Calculations on an O atom (bonded to 1 In, 1 Ga and 1 Zn; 3.91 Å from the defect) at interstitial H (charge +1; as a hydroxyl; nearest metals In at 2.6 Å, Zn at 2.7 Å, Zn at 2.7 Å, Zn at 2.7 Å and Ga at 3.3 Å) in low-density a-InGaZnO4 model with ρ = 5.24 g·cm⁻³ with HSE06 on r²SCAN geometries (remark: such values missed their lab check; a learned potential made the glass) yield a ¹⁷O C_Q of 3.90 MHz. Calculations on one impact of a neutral 25 eV He atom on bare W(100) (incident along the normal, on a line that passes 0.19 Å from W 1.5 Å below the top and 0.21 Å from W 4.7 Å below the top, slab at 0 K) with r²SCAN molecular dynamics (remark: one trajectory, not a mean) yield a depth of the lowest point of the He trajectory below the topmost target atom (negative above it) of 0.53 Å, a r_min(projectile–W) over the trajectory of 1.01 Å and an energy of the most energetic W recoil in the target of 1.73 eV. With optB88-vdW//rev-vdW-DF2, we obtain for the reaction MoOCl4* + SiH3* → MoOCl3* + SiH3Cl* on Si-terminated hexagonal MoSi2(10-11) (remark: the same calculation in rev-vdW-DF2 missed its lab check; close to its periodic image, so may depend on the cell's size; only an estimate, as no saddle converged; further bonds break past the saddle) a reaction barrier referenced to the separately adsorbed reactants of 1.77 eV. With LAK on r²SCAN geometries, we obtain for a Ga atom (neighbours O at 1.79, 1.85, 1.88 and 1.90 Å; nearest metal Zn at 3.05 Å; 7.38 Å from the defect) at an O vacancy holding one H (charge 0; as H on metal; the missing O was bonded to 2 Ga and 2 Zn; nearest metals Zn at 1.7 Å, Ga at 2.1 Å, Zn at 2.4 Å, Ga at 2.5 Å and Ga at 3.5 Å) in amorphous Ga-Zn-O with Ga:Zn = 2:1 (remark: not checked against measurements; a learned potential made the glass; the isotropic part lacks core polarization; this form is never the stable one in HSE06) an isotropic hyperfine coupling a_iso of gallium-69 of 96.0 MHz, a principal hyperfine parameter Aii(⁶⁹Ga), smallest by absolute value of 91.0 MHz, a gallium-69 principal hyperfine parameter A of intermediate magnitude of 93.0 MHz and a ⁶⁹Ga hyperfine tensor eigenvalue of greatest magnitude of 103 MHz. Calculations on the reaction CCHCCHCC* → CCHCC* + CHC* on Ru(10-15) with RPBE//rev-vdW-DF2 yield an ETS − EIS, with the adsorbed reactant as initial state of 0.95 eV. With r²SCAN + one-dimensional multiphonon theory with HSE06 coupling, we obtain for substitutional Te on the O site in β-Ga2O3 in C2/m (O site with 3 Ga ligands, mean bond length 1.91 Å, net spin moment 0 μB when the charge is +2 and 1 μB when it is +1) (remark: a lower electronic state was found; one charge is never the lowest (negative U); from an extrapolated curve; other routes probably dominate; such values missed their lab check badly, and real capture can be far faster) a direct MPE electron capture cross section at 300 K (initial charge +2) of 3e-15 cm². Calculations on the gas-phase dissociation SnH3(SiMe3)⁺ → SnH2(SiMe3) + H⁺ with ωB97M-V//ωB97X-D3(BJ) (remark: not checked against measurements) yield a ΔE of dissociation at 0 K of 8.36 eV. Calculations on a C atom (in CH3Cl2Si; bonded to 3 H and Si) of reacted SiMeCl3 (split into CH3Cl2Si (on Rh) and Cl (on Rh)) on bare Rh(111) (coverage 1.01 per nm²) with r²SCAN on r²SCAN+rVV10 geometries (remark: other products may be lower) yield a ground-state Bader charge of C of -0.75 e, a Q_Bader of C (final state, incl. core-hole charge) of -1.41 e and an extra electrons in the adsorbate's Bader volumes with the core hole relative to the ground state (overestimate of charge transfer) of 0.75. Calculations on a pair made of substitutional O on the C site and an O interstitial defect in 4H-SiC (4H polytype, charge 0, C1 but nearly Cs symmetry, local vibrational mode: the highest of 3, an asymmetric Si-O-Si stretch) with RPBE at r²SCAN's lattice yield a vibrational frequency in the harmonic approximation of 1097 cm^-1. Calculations on substitutional P on the Si site in ZrSiO4 in I41/amd with hybrid DFT (HSE06) yield a shortest P–O bond length, q = +1 of 1.53 Å, a P dopant offset from the lattice site at q = +1 of 0.00 Å, a shortest P–O bond length, q = -1 of 1.56 Å, a P dopant offset from the lattice site at q = -1 of 1.11 Å, a shortest P–O bond length, q = -2 of 1.56 Å and a P dopant offset from the lattice site at q = -2 of 1.13 Å. Calculations on the reaction Ru(acac)2(CO)2 → Ru(acac)2(CO)* + CO (Ru(acac)2(CO)2 = bis(acetylacetonato)dicarbonylruthenium) at a full inhibitor layer of acetic acid (bound by AcOH + OH* → C2H3O2* + H2O; 3.4 per nm²) on a-SiO2 with a surface OH coverage of 4.1 per nm² (at a gas pressure of 10 Pa, in a 1.45 nm² simulation cell) with transition-state theory on HSE06-D3(BJ)//r²SCAN+rVV10 (remark: not checked against measurements; an unconfirmed saddle; crowded by its periodic images; one patch of a glass that a learned potential made; the slab has a lower form; with estimated vibrations) yield an Arrhenius activation energy for reaction from the adsorbed state (250 °C) of 2.01 eV and a log10 of the first-order rate constant for reaction of the adsorbed species, in s⁻¹, at 250 °C of -8.3. With ωB97M-V//ωB97X-D3(BJ), we obtain for the gas-phase dissociation InMe2Ph⁺ → InMePh + CH3⁺ (remark: not checked against measurements) a ΔE of dissociation at 0 K of 4.44 eV. With hybrid DFT (HSE06), we obtain for BaPdAs2 in Cmcm (r²SCAN geometry, c < a < b setting) a (ρ₀λ)_a, constant mean free path of 20.7 ×10⁻¹⁶ Ω m², a ρ₀λ product along b (constant mean free path approximation) of 72.3 ×10⁻¹⁶ Ω m², a (ρ₀λ)_c, constant mean free path of 15.8 ×10⁻¹⁶ Ω m² and a resistivity × mean free path (constant MFP, based on direction-averaged conductivity) of 23.9 ×10⁻¹⁶ Ω m². Calculations on VRh3 in Pm-3m with LAK (remark: not checked against measurements) yield a total Fermi surface area, summed over both spins of 32.5 Å⁻², a mean Fermi velocity vF of 6.12 ×10⁵ m/s and a density of states at the Fermi level of 0.496 states/(eV atom). Calculations on adsorbed Mo(NH3)F6 on β-phase Mo2N(001) with a mixed Mo–N termination with rev-vdW-DF2 (remark: this method missed its lab check) yield a formation energy relative to Mo(s), HF(g), NH3(g) and H2(g) of -6.50 eV. With r²SCAN+rVV10, we obtain for EtSH adsorbed on Mo(110), with half a layer of O in threefold hollows (2×1) (coverage 0.89 per nm², reacted: split into C2H5S (on Mo) and H (on Mo), 1 S-H bond opened) (remark: not checked against measurements; other products may be lower) a reactive chemisorption energy, gas-phase reference (negative = exothermic) of -2.38 eV.